Computed values

transition-state theory on ωB97M-V//r2SCAN+rVV10 gives the reaction [C5H13O2Si]* + Ru(dmbd)(CO)3 → [C5H13O2Si]Ru(dmbd)(CO)2* + CO (Ru(dmbd)(CO)3 = tricarbonyl(2,3-dimethylbutadiene)ruthenium) at a full inhibitor layer of trimethoxy(propyl)silane (bound by Si(nPr)(OMe)3 + H* → SiC5H13O2* + CH4O; 2.8 per nm²), less one molecule per cell, on amorphous SiO2 with 4.1 OH per nm² (1.45 nm² cell, gas at 10 Pa) (remark: not checked against measurements; an unconfirmed saddle; one patch of a glass that a learned potential made; the slab has a lower form; with estimated vibrations) an Arrhenius E_a of the reaction from the adsorbed state at 250 °C of 1.98 eV, a log10 of the first-order rate constant for reaction of the adsorbed species, in s⁻¹, at 250 °C of -8.0, a log10 of the reverse rate constant in s⁻¹ at 250 °C of 9.3 and a log10 γ (γ = reaction probability per collision) at 250 °C of -18.6.
transition-state theory on optB88-vdW//r2SCAN+rVV10 predicts that the reaction Ru(tmm)(CO)3 → Ru(tmm)(CO)2* + CO (Ru(tmm)(CO)3 = tricarbonyl(trimethylenemethane)ruthenium) at a full inhibitor layer of (dimethylamino)trimethylsilane (bound by SiMe3(NMe2) + H* → SiC3H9* + C2H7N; 2.0 per nm²), less one molecule per cell, on β-Si₃N₄(0001) surface with OH and NH densities of 6.0 and 6.0 nm⁻², respectively (1.50 nm² supercell, gas pressure 10 Pa) (remark: not checked against measurements; an unconfirmed saddle; the slab has a lower form; with estimated vibrations) has an Arrhenius E_a of the reaction from the adsorbed state at 250 °C of 1.53 eV, a log10 of the first-order rate constant for reaction of the adsorbed species, in s⁻¹, at 250 °C of -1.2, a log10 of the reverse rate constant in s⁻¹ at 250 °C of 9.0 and a log10 γ (γ = reaction probability per collision) at 250 °C of -11.7.
transition-state theory on rev-vdW-DF2//r2SCAN+rVV10 gives the reaction OctSH → C8H17S* + H* (by S-H scission; OctSH = 1-octanethiol) on clean (110) surface of tungsten (1.48 nm² supercell, gas pressure 10 Pa) (remark: this method missed its lab check on sticking probabilities; crowded by its periodic images) an Arrhenius E_a of the reaction from the adsorbed state at 250 °C of 0.23 eV, a log10 of the first-order rate constant for reaction of the adsorbed species, in s⁻¹, at 250 °C of 10.5, a log10 of the reverse rate constant in s⁻¹ at 250 °C of -3.7 and a log10 γ (γ = reaction probability per collision) at 250 °C of 0.0.
transition-state theory on ωB97M-V//r2SCAN+rVV10 gives the reaction [CH3S]* + Mo(CO)6 → [CH3S]Mo(CO)5* + CO at a full inhibitor layer of methanethiol (bound by MeSH + OH* → CH3S* + H2O; 4.5 per nm²), less one molecule per cell, on amorphous Al₂O₃ surface with an OH density of 7.2 nm⁻² (1.11 nm² supercell, gas pressure 10 Pa) (remark: not checked against measurements; an unconfirmed saddle; one patch of a glass that a learned potential made; the slab has a lower form; with estimated vibrations) an Arrhenius E_a of the reaction from the adsorbed state at 250 °C of 1.07 eV, a log10 of the first-order rate constant for reaction of the adsorbed species, in s⁻¹, at 250 °C of 1.9, a log10 of the reverse rate constant in s⁻¹ at 250 °C of 5.4 and a log10 γ (γ = reaction probability per collision) at 250 °C of -8.0.